Computed values

Formula & Case & Functional & Remark & Result \\
\hline
amorphous 2:3:1 indium-gallium-zinc oxide & O atom (bonded to 2 In and 1 Zn; 3.57 Å from the defect) at an O vacancy holding one H (charge +1; as H on metal; the missing O was bonded to 2 In and 1 Ga; nearest metals Ga at 1.7 Å, In at 2.1 Å, In at 3.3 Å, In at 3.5 Å and Ga at 3.6 Å) & LAK on r2SCAN geometries & such values missed their lab check; a learned potential made the glass & quadrupole coupling C_Q of ¹⁷O 3.61 MHz \\
amorphous phase of InGaZnO$_4$ (3 K/ps quench) & O atom (bonded to 3 In; 2.77 Å from the defect) at an O vacancy holding one H (charge -1; as H on metal; the missing O was bonded to 2 In and 1 Ga; nearest metals Ga at 1.7 Å, In at 1.8 Å, In at 2.2 Å, Ga at 3.3 Å and Zn at 3.5 Å) & DFT (r2SCAN) & such values missed their lab check; a learned potential made the glass; it may ionize in a larger cell; metals trap two of the electrons, and in HSE06 such forms are almost never as stable as charge +1 & quadrupole coupling C_Q of ¹⁷O 4.57 MHz; field-gradient asymmetry η 0.50 \\
amorphous In-Ga-Zn oxide (In:Ga:Zn = 1:1:2) & O atom (bonded to 1 In, 1 Ga and 2 Zn; 3.56 Å from the defect) at an O vacancy holding two H (charge +2; as one H on metal and a hydroxyl; the missing O was bonded to 2 In and 2 Zn; nearest metals In at 2.0 Å, Zn at 2.5 Å, In at 2.8 Å, Zn at 3.1 Å and Zn at 3.5 Å) & HSE06 on r2SCAN geometries & such values missed their lab check; a learned potential made the glass & quadrupole coupling C_Q of ¹⁷O -2.18 MHz \\
amorphous ternary oxide containing indium and gallium in a mole ratio of 1 to 1 & O atom (bonded to 3 In and 1 Ga; 2.66 Å from the defect) at an O vacancy (charge +2; the missing O was bonded to 3 In; nearest metals In at 1.9 Å, In at 2.3 Å, In at 2.4 Å, In at 3.1 Å and Ga at 3.2 Å) & DFT (r2SCAN) & such values missed their lab check; a learned potential made the glass & quadrupole coupling C_Q of ¹⁷O 1.42 MHz; field-gradient asymmetry η 0.40 \\
amorphous In-Ga-Zn oxide (In:Ga:Zn = 4:2:3) & O atom (bonded to 3 In and 1 Zn at 2.05 to 2.40 Å), defect-free, quenched sample 2 & HSE06 on r2SCAN geometries & such values missed their lab check; a learned potential made the glass & quadrupole coupling C_Q of ¹⁷O 4.84 MHz \\
amorphous 1:3:2 indium-gallium-zinc oxide & O atom (bonded to 2 Ga; 3.53 Å from the defect) at interstitial H (charge -1; as H on metal; nearest metals Ga at 1.6 Å, Ga at 2.5 Å, Zn at 2.8 Å, Zn at 2.9 Å and Zn at 3.4 Å) & DFT (r2SCAN) & such values missed their lab check; a learned potential made the glass; usually not the lowest form at this charge; includes a lasting rearrangement of the glass; the sign means little, as η is near 1 & quadrupole coupling C_Q of ¹⁷O -5.26 MHz; field-gradient asymmetry η 0.93 \\
amorphous 4:1:1 indium-gallium-zinc oxide & O atom (bonded to 2 In, 1 Ga and 1 Zn; to 1 In, 1 Ga and 1 Zn without the defect; 3.27 Å from the defect) at interstitial H (charge -1; as a hydroxyl; nearest metals Zn at 2.5 Å, In at 2.8 Å, In at 2.8 Å, Ga at 3.0 Å and Ga at 3.1 Å) & LAK on r2SCAN geometries & such values missed their lab check; a learned potential made the glass; it may ionize in a larger cell; metals trap two of the electrons, and in HSE06 such forms are almost never as stable as charge +1 & quadrupole coupling C_Q of ¹⁷O -3.80 MHz \\
amorphous In-Ga-Zn oxide (In:Ga:Zn = 2:2:1) & O atom (bonded to 2 In, 1 Ga and 1 Zn; 3.95 Å from the defect) at interstitial H (charge -1; as a hydroxyl; nearest metals Zn at 2.5 Å, Ga at 2.5 Å, In at 2.8 Å, Zn at 2.8 Å and In at 3.0 Å) & LAK on r2SCAN geometries & such values missed their lab check; a learned potential made the glass; metals trap two of the electrons, and in HSE06 such forms are almost never as stable as charge +1 & quadrupole coupling C_Q of ¹⁷O -2.60 MHz \\
amorphous In-Zn oxide (In:Zn = 1:1) & O atom (bonded to 4 In at 2.15 to 2.45 Å), defect-free, quenched sample 2 & DFT (r2SCAN) & such values missed their lab check; a learned potential made the glass & quadrupole coupling C_Q of ¹⁷O 1.70 MHz; field-gradient asymmetry η 0.84 \\
amorphous 2:1:1 indium-gallium-zinc oxide & O atom (bonded to 4 In; 2.78 Å from the defect) at interstitial H (charge +1; as a hydroxyl; nearest metals Zn at 2.5 Å, In at 2.5 Å, In at 2.6 Å, Ga at 2.7 Å and In at 3.1 Å) & HSE06 on r2SCAN geometries & such values missed their lab check; a learned potential made the glass & quadrupole coupling C_Q of ¹⁷O -2.07 MHz \\
amorphous In-Ga-Zn oxide (In:Ga:Zn = 1:3:6) & O atom (bonded to 1 In, 1 Ga and 2 Zn; 3.55 Å from the defect) at interstitial H (charge +1; as a hydroxyl; nearest metals Ga at 2.4 Å, In at 2.6 Å, In at 2.6 Å, Zn at 2.7 Å and Zn at 2.9 Å) & LAK on r2SCAN geometries & such values missed their lab check; a learned potential made the glass & quadrupole coupling C_Q of ¹⁷O -2.46 MHz \\